Simulation summary

DFT (PBE) gives RuCoNi2Si8 [P2/m, #10] (external pressure of 2.5 GPa) a unit-cell parameter a of 6.717 Å, a cell parameter along the b axis of 3.807 Å, a lattice parameter c of 6.728 Å, a mass per unit volume of 5.167 g/cc, a mean nearest-neighbour distance of 2.326 Å and a shortest center-to-vertex distance in the Co coordination polyhedron of 2.286 Å. DFT (r2SCAN) predicts that Hf2P [P-62m, #189] ((0001)-plane biaxial strain: +3%) has a unit-cell parameter a of 7.267 Å, a lattice parameter c of 3.569 Å, a mass per unit volume of 11.84 g/cc, a mean nearest-neighbour distance of 2.699 Å, a shortest center-to-vertex distance in the P coordination polyhedron of 2.578 Å and a maximum distance from P to its first-shell neighbors of 2.992 Å. DFT (PBE) gives Au10SnBi [C2, #5] (+1.6% axial strain in the [100] direction) a unit-cell parameter a of 10.34 Å, a cell parameter along the b axis of 5.180 Å, a lattice parameter c of 9.165 Å, a mass per unit volume of 16.36 g/cc, a mean nearest-neighbour distance of 2.919 Å and a shortest center-to-vertex distance in the Sn coordination polyhedron of 2.944 Å. DFT (r2SCAN) gives Hf4CN3 [I4/mmm, #139] a unit-cell parameter a of 4.537 Å, a lattice parameter c of 9.112 Å, a mass per unit volume of 13.60 g/cc, a mean nearest-neighbour distance of 2.253 Å, a shortest center-to-vertex distance in the Hf coordination polyhedron of 2.227 Å and a maximum distance from Hf to its first-shell neighbors of 2.329 Å.